Simulation summary

LAK ΔSCF on r²SCAN geometries gives an In atom (with a share of the trapped electrons; neighbours O at 2.03, 2.26, 2.27 and 2.37 Å; nearest metal Zn at 2.72 Å; 5.41 Å from the defect) at interstitial H (charge -1; as a hydroxyl; nearest metals Zn at 2.4 Å, Zn at 2.4 Å, Zn at 2.6 Å, Zn at 2.8 Å and In at 2.9 Å) in non-crystalline In-Zn oxide of metal composition In:Zn = 1:5 (remark: not checked against measurements; a learned potential made the glass; it may ionize in a larger cell; metals trap two of the electrons, and in HSE06 such forms are almost never as stable as charge +1; without the cell's charged background, about 0.2 eV higher per unit of positive charge) a core-level In 3d binding-energy shift (relative to its element's mean in the defect-free film) of -0.80 eV.
harmonic transition-state theory on r²SCAN+rVV10//rev-vdW-DF2 predicts that the SiCl4* → SiCl3* + Cl* step on Si-terminated C54-TiSi2(111) at an Cl precoverage of 10.3 nm⁻² (cell cross-section 1.36 nm^2) (remark: the same calculation in rev-vdW-DF2 missed its lab check on clean surfaces' barriers; the surface itself rearranges; the layer rearranges into a lower form than its reference; an adsorbed state may be short-lived; the layer has a lower arrangement that the search missed; the barrier may be too high, as the path starts above the reactants' lowest state; counts from the reactant's rearranged layer; the top may be too high, as its layer is in a higher form than the reactant's; may include a further rebuilding of the surface; the barrier may be too low, as DFT didn't follow the whole path; may be too fast, as any rise to the separated fragments isn't counted) has a log10 of the forward rate constant in s⁻¹ (200 °C) of -11.8, a log10 of the forward rate constant in s⁻¹ (300 °C) of -7.4 and a log10 of the forward rate constant in s⁻¹ (400 °C) of -4.4.
PBEsol ΔSCF on r²SCAN+rVV10 geometries predicts that an F atom (bonded to 3 Co of the surface) of the adsorbed product of the step WF6 → WF5* + F* on clean Co(0001) surface (coverage 1.19 × 10¹⁴ cm⁻²) (remark: its lab check passed, but had no case like this; the product may have lower forms) has a core-level F 1s binding energy (from the Fermi level, calibrated to one measured line) of 683.85 eV.
binary-encounter-Bethe (BEB) theory on G0W0 levels//ωB97X-D3(BJ) gives gaseous InCl2(NC4H8) (name: dichloro(pyrrolidino)indium) (remark: this method missed its lab check) a peak total electron-impact ionization cross section of 23.8 Å².
r2SCAN gives B diffusing interstitially in purple plague (AuAl2) (space group Fm-3m, cubic) (stable configuration: substitutional B on the Au sublattice plus the ejected Au atom) (remark: not checked against measurements; the lowest interstitial has a host atom off its site, which may take a high barrier to reach; the barrier differs much at the rougher settings that chose the path) a migration barrier for diffusion in three dimensions (without zero-point energy) of 0.59 eV and a migration barrier for diffusion in three dimensions (with zero-point energy) of 0.57 eV.
r²SCAN+rVV10 gives the band of the bend of CH bonded to Al and two C (mixed with the bend of CH bonded to two C; one mode per cell) at the reacting site after the step RuCp2 → Ru(C5H5)* + C5H5* on clean Al(111) surface (supercell cross-section 1.1 nm²) (remark: not checked against measurements; the product may have lower forms) an infrared intensity (per cell, field normal to the surface) of 0.0 km/mol.
BEEF-vdW + harmonic transition-state theory on rescaled rev-vdW-DF2 geometries and vibrations predicts that outward diffusion of N at the Mo/Si-terminated tetragonal MoSi2(110) surface (the most weakly bound atom of an adsorbed layer of 9.3 N atoms/nm² (5 per cell), with the others left on the surface, from its most stable site up to 2.15 Å deep to that on the surface) (remark: not checked against measurements; the layer reconstructs the surface, and other reconstructions may be lower; a whole plane shifted sideways, so it may depend on the slab's size) has a log10 of the rate constant in s⁻¹ (200 °C) of -6.9, a log10 of the rate constant in s⁻¹ (300 °C) of -3.4 and a log10 of the rate constant in s⁻¹ (400 °C) of -1.0.
r2SCAN predicts that Ni on Ti's site in anatase TiO2 (space group I41/amd) (net spin 0 μB at charge 0 and 1 μB at charge -1) (remark: the same atoms are lower as another defect; such barriers missed their lab check, and real ones can be far lower) has a classical capture barrier from the configuration-coordinate curves (electron capture at charge 0) of 0.18 eV and a Marcus capture barrier (electron capture at charge 0) of 0.20 eV.
rev-vdW-DF2 predicts that gaseous Tb(bipy)(hfac)3 (from the P-1 structure with 4 formula units per primitive unit cell, ordered representation of a disordered crystal) has a dipole moment of 10.69 D, a mean Tb-O bond length of 2.334 Å and a mean Tb-N bond length of 2.527 Å.
r2SCAN predicts that a Zn atom (bonded to 3 O and 1 H; to 5 O without the defect; 1.71 Å from the defect) at an O vacancy holding one H (charge -1; as H on metal; the missing O was bonded to 1 In and 3 Zn; nearest metals Zn at 1.9 Å, Zn at 2.1 Å, In at 2.3 Å, Zn at 2.4 Å and Zn at 2.8 Å) in non-crystalline In-Zn oxide of metal composition In:Zn = 1:2 (remark: such values missed their lab check; a learned potential made the glass; it may ionize in a larger cell; metals trap two of the electrons, and in HSE06 such forms are almost never as stable as charge +1) has a quadrupole coupling C_Q of ⁶⁷Zn of -19.0 MHz and a field-gradient asymmetry η of 0.61.
r²SCAN on PBEsol geometries gives Cl randomly substituted for Al in copper dialuminide (CuAl2) (space group I4/mcm, tetragonal) (defect-to-lattice-site ratio 11.9:100, corresponding to 18% of the aluminum positions) (remark: the lattice partly rebuilt itself on relaxing; a cell changed shape, which a film might not allow) a density of states at the Fermi level of 0.27 states/(eV atom).
ωB97M-V//ωB97X-D3(BJ) (ωB97X-V for some structures) predicts that the gas-phase reaction between RuOF4 and SiF2 yielding the insertion product RuO(SiF3)F3 has a Eckart tunneling factor at the highest transition state (100 °C) of 1, a Eckart tunneling factor at the highest transition state (200 °C) of 1, a Eckart tunneling factor at the highest transition state (300 °C) of 1 and a Eckart tunneling factor at the highest transition state (400 °C) of 1.
PBEsol on HSE06 geometries gives the N_{O}–B_{Si} complex in sinoite (disilicon dinitride oxide) (charge 0, spin 1, about C1 symmetry, nucleus: N with 3 Si at 1.71 to 1.73 Å, 2.79 Å from the atom with the most spin) an isotropic ¹⁴N hyperfine coupling a of 2.57 MHz, an axial ¹⁴N hyperfine coupling b (A∥ = a + 2b) of 1.38 MHz, a quadrupole coupling eQVzz/h of ¹⁴N of -1.93 MHz and a net spin on the atom (in its Voronoi cell) of 0.052 electrons.
LAK on r²SCAN geometries predicts that an O atom (neighbours Ga at 1.90 Å (which has 5 O), Ga at 1.95 Å (6 O), Zn at 1.97 Å (4 O); 2.69 Å from the defect) at interstitial H (charge -1; as H on metal; nearest metals Ga at 1.5 Å, Zn at 2.0 Å, Ga at 3.0 Å, Ga at 3.3 Å and Ga at 3.3 Å) in non-crystalline Ga-Zn oxide of metal composition Ga:Zn = 5:1 (remark: such values missed their lab check; a learned potential made the glass; usually not the lowest form at this charge; includes a lasting rearrangement of the glass) has a quadrupole coupling C_Q of ¹⁷O of 5.71 MHz and a field-gradient asymmetry η of 0.30.
HSE06 predicts that Ti on Zr's site next to interstitial O in monoclinic ZrO2 (space group P21/c) (charge +1, spin 1/2, about C1 symmetry, nucleus: O with 3 Zr at 2.06 to 2.14 Å and 1 O at 2.27 Å, 2.27 Å from the atom with the most spin) has a principal ¹⁷O hyperfine value (smallest in size) of -1.04 MHz, a principal ¹⁷O hyperfine value (middle in size) of -1.23 MHz, a principal ¹⁷O hyperfine value (largest in size) of -66.1 MHz and a core-polarization part of the isotropic ¹⁷O hyperfine coupling of 18.4 MHz.
r²SCAN ΔSCF on r²SCAN+rVV10 geometries predicts that an N atom (bonded to 2 C and Hf) of intact adsorbed Hf(NEtMe)4 on bare TiN(100) (coverage 0.56 per nm²) (remark: not checked against measurements; the hole is probably overscreened in this small cell; a charge-transfer final state, so the main line may lie higher) has a core-level N 1s binding-energy shift (relative to N bonded to 2 C and Hf in gaseous Hf(NEtMe)4, after adding the adsorbate-free surface's work function) of -1.34 eV and a final-state (screening) part of the N 1s shift (relative to N bonded to 2 C and Hf in gaseous Hf(NEtMe)4, after adding the adsorbate-free surface's work function) of -1.44 eV.
r2SCAN gives an extra Ni atom in amorphous Si4O5N2 (charge +2, Fermi level at mid-gap, mean over cells' lowest sites) (remark: not checked against measurements; a learned potential made the glass) a solution energy (against bulk Ni) of 3.66 eV and a solution energy (against a free Ni atom) of -0.94 eV.
HSE06 on r²SCAN geometries gives an O atom (bonded to 3 In and 1 Ga; 3.99 Å from the defect) at interstitial H (charge -1; as H on metal; nearest metals In at 1.7 Å, Ga at 2.4 Å, Ga at 2.9 Å, In at 2.9 Å and In at 3.2 Å) in amorphous In-Ga-Zn-O (In:Ga:Zn = 3:1:1) (remark: such values missed their lab check; a learned potential made the glass; usually not the lowest form at this charge) a quadrupole coupling C_Q of ¹⁷O of 2.64 MHz.
rev-vdW-DF2 on r²SCAN+rVV10 geometries predicts that the reaction As-As + HCl → As-Cl + H-As of one molecule with one As-As bond in amorphous-phase As2Se3 (at a representative 2.5 Å bond whose attacked As binds 2 Se and 1 As and whose leaving As binds 2 Se and 1 As at 89° and 101° to the bond) (remark: barely checked against measurements; a learned potential made the glass; probably about 0.2 eV too low, to judge by coupled cluster on molecules; the highest of 2 saddles) has a transition-state energy (relative to the free gas and the empty glass) of 0.81 eV and an activation barrier (from the molecule's lowest state beside the bond) of 0.66 eV.
r2SCAN predicts that the W_{Hf}–Si_{Hf} complex in monoclinic hafnia (spin state with total moment 1 μB for defect charge +1 and 2 μB for defect charge 0, metastable form of the defect at charge 0) has a mass-weighted displacement ΔQ between the charge states (+1/0) of 1.79 amu^½ Å and a largest displacement of an atom between the charge states (+1/0) of 0.16 Å.
HSE06 gives an O vacancy with added F near the interface of HfO2 on Si(001) (6.5 Å into the amorphous HfO2 from interface 1, the upper (001) face of Si against HfO2) (remark: one site in one model; not checked against measurements) a binding energy (positive if bound) relative to interstitial F 6.0 Å into the amorphous HfO2 (Fermi level at the CBM of Si) of 1.99 eV.
harmonic transition-state theory on optB88-vdW//rev-vdW-DF2 gives O3* → O2* + O* on Rh(211) at an hfac precoverage of 1.7 nm⁻² (1.78 nm² cell, hfac: hexafluoroacetylacetonate) (remark: the same calculation in rev-vdW-DF2 missed its lab check on clean surfaces' barriers; the layer has a lower arrangement that the search missed; the search may have missed a lower arrangement of the layer) a log10 of the backward rate constant in s⁻¹ (300 °C, per site at unit coverages) of -9.4 and a log10 of the reaction probability per collision from the gas (300 °C, if the layer doesn't block it) of 0.0.
TASK predicts that H at an interstitial site near the interface between (001)-oriented bixbyite In2O3 and an amorphous Al2O3 overlayer (2.6 Å into the bixbyite In2O3 from interface 2, bonded to 1 O at charge +1, bonded to 1 Al + 1 In at charge -1) (remark: one site in one model; shallow levels aren't counted) has a stable charge across the gap of bixbyite In2O3 of 1 e.
TASK on r²SCAN geometries predicts that ZnO:Ce (P6₃mc) with [Ce] = 8.8×10²⁰ cm⁻³ (2.08% of Zn sites) (supercell with periodic neutral dopants, lattice constants from r2SCAN for the undoped host, m site, no spin-orbit) (remark: the same calculation in HSE06 missed its lab check; another form is close in energy, and other methods may prefer it; the relaxation didn't fully converge) has a rise of the absorption edge (undoped host with as many electrons in rigid bands) of 1.097 eV, an optical effective mass (undoped host with as many electrons in rigid bands) of 0.432 m_e and a unscreened plasma energy (undoped host with as many electrons in rigid bands) of 1.68 eV.
PBE0-D3(BJ)/SMD//B3LYP-D4 predicts that the aqueous cleavage of the Ge-Ge bond of Ge(GeH3)(OH)2-GeH3 (a cluster model of germanium) by HF2⁻ (no further explicit waters, etchant at 1 mol/L, associative path) (remark: this method missed its lab check; with so few waters the separated reactants lie too high, so the etchant seems too reactive) has a Gibbs energy of the reactant complex relative to the separated reactants (25 °C) of 4.2 kJ/mol, a Gibbs energy of the first transition state relative to the separated reactants (Ge-F forms, 25 °C) of 59.1 kJ/mol, a Gibbs energy of the first intermediate relative to the separated reactants (adduct, 25 °C) of 30.7 kJ/mol, a Gibbs energy of the second intermediate relative to the separated reactants (with the bond broken and a new group on the center, 25 °C) of 96.0 kJ/mol, a Gibbs energy of the third transition state relative to the separated reactants (2 H transfers, 25 °C) of 100.9 kJ/mol and a Gibbs energy of the product complex relative to the separated reactants (25 °C) of 0.5 kJ/mol.
r²SCAN ΔSCF predicts that a Ga atom (with a share of the trapped electrons; neighbours O at 1.88, 1.91 and 2.04 Å; nearest metal Zn at 2.37 Å; 5.64 Å from the defect) at interstitial H (charge -1; as a hydroxyl; nearest metals Ga at 2.4 Å, Ga at 2.4 Å, Ga at 2.6 Å, Ga at 2.9 Å and Ga at 3.0 Å) in non-crystalline Ga-Zn oxide of metal composition Ga:Zn = 2:1 (remark: not checked against measurements; a learned potential made the glass; metals trap two of the electrons; includes a lasting rearrangement of the glass; without the cell's charged background, about 0.2 eV higher per unit of positive charge) has a core-level Ga 2p binding-energy shift (relative to its element's mean in the defect-free film) of -0.64 eV.
optB86b-vdW on r²SCAN geometries predicts that dissolved Be in Ti (space group P63/mmc) (remark: the same calculation in r2SCAN missed its lab check on differences between solutes) has an equilibrium activation energy of diffusion by vacancies, from its most stable site of 3.11 eV.
HSE06 gives the N_{O}–Ga_{Hf} complex in ordered Hf0.5Zr0.5O2 (space group Pc, monoclinic) (chemically ordered alloy, most stable configuration at every charge state) (remark: the supercell may bias an open shell's anisotropy; its two charges lie on unlike sites or axes; not checked against measurements) a transition level above the valence band top at a hydrostatic volume change of -1.5% (+1/-2) of 2.365 eV, a transition level above the valence band top at a hydrostatic volume change of +1.5% (+1/-2) of 2.374 eV, a transition level above the valence band top at -2% biaxial strain in the (001) plane (+1/-2) of 2.352 eV, a transition level above the valence band top at -1% strain under uniaxial stress along [100] (+1/-2) of 2.352 eV and a transition level above the valence band top at +1% strain under uniaxial stress along [100] (+1/-2) of 2.381 eV.
rev-vdW-DF2 predicts that CH3OH(ads) on Ir(111) with an initial acetylacetonate coverage of 3.1 per nm² (1.61 nm² cell, acac: acetylacetonate) (remark: the layer has a lower arrangement that the search missed; the search may have missed a lower arrangement of the layer) has a C-H bond length within the adsorbate of 1.10 Å, a C-O bond length within the adsorbate of 1.43 Å and a O-H bond length within the adsorbate of 0.98 Å.
one-shot HSE06 on r²SCAN+rVV10 orbitals and geometries predicts that a polar o-phase (Pca21) ZrO2 (100) film with 6 layers of metal ions and vacuum on both sides (polar axis along c, 1×2 supercell, clean surfaces, 2 Dy substituting for Zr in the second cation layer, 1 O vacancy, both per 51 Å² supercell) (remark: not checked against measurements; the doped film is only metastable; the k-mesh can miss a band edge; 4f levels left out) has an ionisation energy (face near the dopants) of 7.96 eV, an ionisation energy (far face) of 8.34 eV, an electron affinity (face near the dopants) of 2.97 eV, an electron affinity (far face) of 3.35 eV and a theoretical band gap (counting any surface states) of 4.99 eV.
LAK on r²SCAN geometries gives an O atom (bonded to 2 Ga and 1 Zn; 2.92 Å from the defect) at an O vacancy holding one H (charge +1; as H on metal; the missing O was bonded to 2 Ga and 1 Zn; nearest metals Ga at 1.8 Å, Zn at 2.0 Å, Ga at 3.1 Å, Ga at 3.5 Å and Zn at 3.6 Å) in non-crystalline Ga-Zn oxide of metal composition Ga:Zn = 1:1 (remark: such values missed their lab check; a learned potential made the glass) a quadrupole coupling C_Q of ¹⁷O of 4.24 MHz.
r2SCAN gives scandium nitride (ScN) (space group Fm-3m, cubic) (pure shear stress on the (110) plane in the [1-10] direction) a distance between the Sc-N neighbours that the load stretches most (at 0% shear strain) of 2.249 Å, a distance between the Sc-N neighbours that the load stretches most (at 1.4% shear strain) of 2.265 Å and a distance between the Sc-N neighbours that the load stretches most (at 3.5% shear strain) of 2.291 Å.